When Li2AlRhO4 (C2/m) is calculated with r2SCAN, the E_form is -2.2 eV atom⁻¹.
We ran r2SCAN on La2Zn2Ge (C2/m) and found that its ħω_p is 2.28 eV, its RMS Fermi velocity is 2.83 ×10⁵ m/s, its interconnect figure of merit ρλ is 28.9 ×10⁻¹⁶ Ω m², its lowest plasma frequency ω_p is 1.66 eV, its maximum plasma frequency is 2.70 eV and its ρ_0λ along the best axis is 20.7 ×10⁻¹⁶ Ω m².
When chromium(VI) oxide (C2/c, no. 15) is calculated with r2SCAN+rVV10, the splitting of the top two valence bands is 0.00 eV.
We ran r2SCAN on YAuO3 (P21/m) and found that its yttrium 4d occupation number per atom is 1.2, its yttrium 4d band centre (filled states only, valence band top at zero) is -3.19 eV, its gold 5d occupation number per atom is 8.8, its gold 5d band centre (filled states only, valence band top at zero) is -4.20 eV, its oxygen 2p occupation number per atom is 4.9 and its oxygen 2p band centre (filled states only, valence band top at zero) is -2.84 eV.
When CmWN3 (Ama2, no. 40) is calculated with r2SCAN, the electron effective mass is 0.73 m_0.
When Pd5Ag4Au (P4/mmm, no. 123) is calculated with r2SCAN, the E_form is -0.1 eV atom⁻¹.
We ran r2SCAN on LaCuGaAl2 (Imm2, no. 44) and found that its reflectance (λ = 450 nm) is 54 %, its reflectance (λ = 550 nm) is 59 %, its reflectance (λ = 633 nm) is 59 % and its reflectance (λ = 650 nm) is 59 %.
We ran r2SCAN+rVV10 on Sr2PdBr (P21/m, no. 11) and found that its ħω_p is 2.39 eV, its RMS Fermi velocity is 4.17 ×10⁵ m/s, its interconnect figure of merit ρλ is 38.2 ×10⁻¹⁶ Ω m², its lowest plasma frequency ω_p is 1.47 eV, its maximum plasma frequency is 3.00 eV and its ρ_0λ along the best axis is 25.5 ×10⁻¹⁶ Ω m².